Calculated properties

Task: estimate the r²SCAN on r²SCAN+rVV10 geometries result for a surface O atom (bonded to H and Si, and to Si of the adsorbate; donating an H bond to O; 0.3 Å below the adsorbate-free surface's top heavy atom) beside intact adsorbed SiH2 on (101)-oriented α-cristobalite SiO2 with a single-silanol surface concentration of 4.9 × 10¹⁴ cm⁻² (θ = 0.61 nm⁻²) (remark: at best metastable, as a reacted form is lower).
Answer: Bader charge of O (ground state) -1.55 e and Bader charge of O (with the core hole, counting its charge) -0.94 e